Simulation summary

Crystal; System; Theory; Remark; Result
the aqueous equilibrium [Si(OH)4] + C2H5NO2 ⇌ [Si(C2H4NO2)(OH)3] + H2O; ligand, in any protonation state: acetohydroxamate; PBE0-D3(BJ)/SMD//B3LYP-D4 with 12 explicit outer waters; not checked against measurements, and ωB97M-V/SMD's mean absolute error on binding constants is 1.8 log units; log K value for the reaction at 25 °C -3.0
gas-phase dissociative ionization e⁻ + SnMe3(tBu) → SnMe2(tBu) + CH3⁺ + 2 e⁻; -; ωB97M-V//ωB97X-D3(BJ); not checked against measurements; reaction threshold energy from thermochemistry at 0 K 12.72 eV